DFT results

crystal	space group	functional	result
strontium niobium oxide (Sr6NbO8)	Fm-3m	r2SCAN meta-GGA	average Bader volume per Sr atom 17.4 Å³; average Bader volume per Nb atom 10.8 Å³; average Bader volume per O atom 17.3 Å³
intermetallic CoNi2Pt	Cm	r2SCAN meta-GGA	average Bader volume per Co atom 10.5 Å³; average Bader volume per Ni atom 10.6 Å³; average Bader volume per Pt atom 16.3 Å³